- rhombohedral copper indium disulfide (CuInS₂) (R3m): r²SCAN+SOC spin splitting of the valence band 0.00 meV, conduction-electron spin splitting 0.00 meV, linear spin-splitting coefficient of the conduction band 0.05 eV Å
- monoclinic Cd₂SeO₆H₂ (C2/c): r²SCAN+SOC spin splitting of the valence band 0.00 meV, valence-band spin-splitting constant 0.00 eV Å, conduction-electron spin splitting 0.00 meV, linear spin-splitting coefficient of the conduction band 0.00 eV Å